Calculated properties

Calculations on a substitutional cobalt impurity at the silicon site (Co<sub>Si</sub>) in β-silicon carbide (3C polytype, charge -2, spin 3/2, about Td symmetry, nucleus: C with 4 Si at 1.87 to 1.90 Å, 4.77 Å from the atom with the most spin, mean of 12 alike) with HSE yield a smallest-magnitude principal value of the ¹³C hyperfine tensor of 2.50 MHz, a ¹³C hyperfine tensor eigenvalue with the second-largest absolute value of 2.54 MHz, a ¹³C hyperfine principal value A<sub>zz</sub> (largest in magnitude) of 3.63 MHz and a part of the ¹³C hyperfine constant a<sub>iso</sub> due to core-electron spin polarization of -0.19 MHz.